Simulation summary

Task: estimate the DFT-r2SCAN result for ZrSc2Fe3Pt6 [C2/m, monoclinic].
Answer: density 13.62 g/cm³, mean distance to the nearest neighbour 2.776 Å, lattice constant a 9.580 Å, lattice constant b 5.651 Å, lattice constant c 6.845 Å and β of the conventional cell 91.73 °

Q: What does DFT-PBEsol give for Sn2Pb2CGe3 [Pmm2, orthorhombic]?
A: The density is 6.923 g/cm³, the mean distance to the nearest neighbour is 2.531 Å, the lattice constant a is 4.140 Å, the lattice constant b is 4.231 Å, the lattice constant c is 12.08 Å and the mean distance from the Pb site to its first shell of neighbours is 2.599 Å.

Task: estimate the DFT-r2SCAN result for InGa2Al2N5 [R3m, rhombohedral].
Answer: density 5.329 g/cm³, mean distance to the nearest neighbour 1.930 Å, lattice constant a 3.207 Å, lattice constant c 39.70 Å and mean distance from the N site to its 4 nearest neighbours 1.974 Å

Task: estimate the DFT-r2SCAN result for Co10SiGe [C2/m, monoclinic].
Answer: density 8.610 g/cm³, mean distance to the nearest neighbour 2.459 Å, lattice constant a 7.167 Å, lattice constant b 7.189 Å, lattice constant c 5.469 Å and β of the conventional cell 109.2 °

Q: What does DFT-r2SCAN give for L12 Pd3Sn [Pm-3m, cubic] (+3% biaxial strain in the (110) plane)?
A: The density is 10.96 g/cm³, the mean distance to the nearest neighbour is 2.763 Å, the shortest distance from Pd to its first shell of neighbours is 2.763 Å, the longest distance from Pd to its first shell of neighbours is 2.914 Å and the strain normal to the (110) plane is -2.340 %.

Task: estimate the DFT-r2SCAN result for SrMgCuSi2 [I-4m2].
Answer: density 3.915 g/cm³, mean distance to the nearest neighbour 2.648 Å, lattice constant a 4.284 Å, lattice constant c 10.71 Å and mean distance from the Cu site to its 4 nearest neighbours 2.606 Å

Q: What does DFT-r2SCAN give for LaSn2 [Fd-3m, cubic]?
A: The density is 7.258 g/cm³, the mean distance to the nearest neighbour is 3.302 Å, the lattice constant a is 8.831 Å and the mean distance from the Sn site to its 6 nearest neighbours is 3.122 Å.

Q: What does r2SCAN+D3(BJ) give for N4S5 [P2_1, monoclinic]?
A: The density is 2.045 g/cm³, the mean distance to the nearest neighbour is 1.568 Å, the lattice constant a is 5.745 Å, the lattice constant b is 10.45 Å, the lattice constant c is 6.015 Å and the β of the conventional cell is 103.3 °.

Q: What does DFT-r2SCAN give for In4AlP4Bi [Imm2, orthorhombic]?
A: The density is 5.090 g/cm³, the mean distance to the nearest neighbour is 2.554 Å, the lattice constant a is 4.219 Å, the lattice constant b is 4.219 Å, the lattice constant c is 30.02 Å and the mean distance from the Al site to its 4 nearest neighbours is 2.434 Å.

Task: estimate the DFT-HSE06 result for LiRbKAs [F-43m].
Answer: density 2.628 g/cm³, mean distance to the nearest neighbour 3.486 Å, lattice constant a 8.050 Å and mean distance from the Li site to its 8 nearest neighbours 3.486 Å

Q: What does DFT-PBEsol give for LaGa3O6 [Pc, monoclinic]?
A: The density is 6.788 g/cm³, the mean distance to the nearest neighbour is 1.984 Å, the lattice constant a is 5.227 Å, the lattice constant b is 5.361 Å, the lattice constant c is 9.324 Å and the β of the conventional cell is 123.7 °.

Task: estimate the DFT-HSE06 result for SrPbO3 [C2/m, monoclinic].
Answer: density 6.979 g/cm³, mean distance to the nearest neighbour 2.178 Å, lattice constant a 12.39 Å, lattice constant b 3.936 Å, lattice constant c 6.706 Å and β of the conventional cell 94.28 °
In experiments on SrPbO3 (orthorhombic distorted perovskite, Pnma), the density is 7.79 g/cm³.

Task: estimate the DFT-r2SCAN result for TaNb2W2Ru [Cmmm, orthorhombic].
Answer: density 14.07 g/cm³, mean distance to the nearest neighbour 2.733 Å, lattice constant a 3.208 Å, lattice constant b 4.585 Å, lattice constant c 13.40 Å and mean distance from the Ru site to its 8 nearest neighbours 2.741 Å

Q: What does DFT-r2SCAN give for AlSc2In [Cmcm]?
A: The density is 4.628 g/cm³, the mean distance to the nearest neighbour is 2.989 Å, the lattice constant b is 10.13 Å, the lattice constant c is 4.954 Å and the mean distance from the Al site to its 12 nearest neighbours is 3.098 Å.

Q: What does DFT-r2SCAN give for SrYCd4 [I-4m2] (remark: doubtful: two programs disagree under PBEsol)?
A: The density is 6.132 g/cm³.

Q: What does DFT-r2SCAN give for TaNbW2C2 [P3m1, trigonal]?
A: The density is 14.01 g/cm³, the mean distance to the nearest neighbour is 2.144 Å, the lattice constant a is 3.090 Å, the lattice constant c is 9.540 Å and the mean distance from the W site to its 3 nearest neighbours is 2.127 Å.

Task: estimate the DFT-r2SCAN result for SnPbGeCSi8 [P1].
Answer: density 4.261 g/cm³, mean distance to the nearest neighbour 2.232 Å, lattice constant a 6.707 Å, lattice constant b 6.714 Å, lattice constant c 6.716 Å and mean distance from Ge to its 4 nearest neighbours 2.476 Å

Task: estimate the DFT-r2SCAN result for stannite-type Cu2ZnSiSe4.
Answer: density 5.273 g/cm³, mean distance to the nearest neighbour 2.353 Å, lattice constant a 5.522 Å, lattice constant c 11.08 Å and mean distance from the Si site to its 4 nearest neighbours 2.311 Å
In the lab, Cu2ZnSiSe4 (orthorhombic, Pmn21) shows a density of 5.22 g/cm³.

Task: estimate the DFT-r2SCAN result for Zr4N2TeSe [P-6m2, hexagonal].
Answer: density 7.375 g/cm³, mean distance to the nearest neighbour 2.453 Å, lattice constant a 3.512 Å, lattice constant c 12.63 Å and mean distance from the N site to its 6 nearest neighbours 2.311 Å

Task: estimate the DFT-r2SCAN result for ZrIrSb [F-43m] (-2.4% biaxial strain in the (001) plane).
Answer: density 10.89 g/cm³, mean distance to the nearest neighbour 2.719 Å, shortest distance from Sb to its first shell of neighbours 2.719 Å, longest distance from Sb to its first shell of neighbours 2.719 Å and strain normal to the (001) plane 2.241 %

Task: estimate the DFT-r2SCAN result for Sc2InYN4 [P2/m, monoclinic].
Answer: density 5.799 g/cm³, mean distance to the nearest neighbour 2.288 Å, lattice constant a 5.656 Å, lattice constant b 3.291 Å, lattice constant c 5.716 Å and β of the conventional cell 109.8 °

Task: estimate the DFT-HSE06 result for Ga5PAs2Sb2 [Imm2, orthorhombic].
Answer: density 5.200 g/cm³, mean distance to the nearest neighbour 2.494 Å, lattice constant a 4.115 Å, lattice constant b 4.116 Å, lattice constant c 29.14 Å and mean distance from the Ga site to its 4 nearest neighbours 2.523 Å

Task: estimate the DFT-PBEsol result for Sc3Ag2Zn [P4/mmm, tetragonal].
Answer: density 6.100 g/cm³, mean distance to the nearest neighbour 2.893 Å, lattice constant a 3.346 Å, lattice constant c 10.11 Å and mean distance from the Ag site to its 8 nearest neighbours 2.927 Å

Q: What does DFT-r2SCAN give for ZrTi3Mo6Cr2 [R3m, rhombohedral]?
A: The density is 7.773 g/cm³, the mean distance to the nearest neighbour is 2.684 Å, the lattice constant a is 5.232 Å, the lattice constant c is 24.72 Å and the mean distance from the Ti site to its 16 nearest neighbours is 3.060 Å.

Task: estimate the DFT-r2SCAN result for LaScCuSi2 [I-4m2].
Answer: density 5.058 g/cm³, mean distance to the nearest neighbour 2.674 Å, lattice constant a 4.261 Å, lattice constant c 10.98 Å and mean distance from the Cu site to its 4 nearest neighbours 2.620 Å

Q: What does DFT-r2SCAN give for InAl4AsSb4 [R3m, rhombohedral]?
A: The density is 4.458 g/cm³, the mean distance to the nearest neighbour is 2.627 Å, the lattice constant a is 4.359 Å, the lattice constant c is 53.28 Å and the mean distance from the In site to its 4 nearest neighbours is 2.707 Å.

Task: estimate the DFT-r2SCAN result for Sr2RuH6 [Fm-3m, cubic] (+3% biaxial strain in the (001) plane).
Answer: density 4.092 g/cm³, mean distance to the nearest neighbour 1.942 Å, shortest distance from Ru to its first shell of neighbours 1.719 Å, longest distance from Ru to its first shell of neighbours 1.721 Å and strain normal to the (001) plane -1.254 %
As measured, unstrained Sr2RuH6 (fluorite-type metal lattice, Fm-3m) has a density of 4.25 g/cm³.

Task: estimate the DFT-r2SCAN result for WGe [P4/nmm].
Answer: density 14.00 g/cm³, mean distance to the nearest neighbour 2.628 Å, lattice constant a 3.251 Å, lattice constant c 5.755 Å and mean distance from the Ge site to its 14 nearest neighbours 2.887 Å

Task: estimate the DFT-PBEsol result for ZrSe [P6_3/mmc, hexagonal].
Answer: density 7.334 g/cm³, mean distance to the nearest neighbour 2.724 Å, lattice constant a 3.474 Å, lattice constant c 7.375 Å and shortest distance from Zr to another atom 2.724 Å

Task: estimate the DFT-r2SCAN result for VNb2C2 [Immm, orthorhombic].
Answer: density 7.142 g/cm³, mean distance to the nearest neighbour 2.101 Å, lattice constant a 3.034 Å, lattice constant b 4.476 Å, lattice constant c 8.929 Å and mean distance from the V site to its 4 nearest neighbours 2.086 Å

Task: estimate the DFT-r2SCAN result for NaInO2 [R3m, rhombohedral].
Answer: density 5.553 g/cm³, mean distance to the nearest neighbour 2.260 Å, lattice constant a 3.219 Å, lattice constant c 16.97 Å and mean distance from the Na site to its 6 nearest neighbours 2.478 Å

Task: estimate the rVV10 result for AuGeSeS2 [C2/m, monoclinic].
Answer: density 5.734 g/cm³, mean distance to the nearest neighbour 2.366 Å, lattice constant a 13.98 Å, lattice constant b 3.700 Å, lattice constant c 9.570 Å and β of the conventional cell 105.0 °